monoclinic ordered MgSiAs1.5P0.5 in No. 5 / r²SCAN / shear modulus μ: 34 GPa / Young's modulus of elasticity: 87 GPa
trigonal Rb2PtC2 in No. 164 / r2SCAN+rVV10 / calculated Eg^dir: 1.22 eV
tetragonal CoSi4 in No. 139, interstitial F / r²SCAN (remark: with a doubt in its output) / binding energy of an extra fluorine atom to the host lattice: 2.06 eV
tetragonal K2SiTe5 in No. 140 / HSE06 / calculated Eg: 1.10 eV